Calculated properties

Hf₀.₆₆Y₀.₃₄O₁.₁₁N₀.₄₈ glass / r²SCAN with HSE06's shift (remark: a learned potential made the glass) / calculated Tauc gap: 3.715 eV / refractive index at 633 nm: 2.271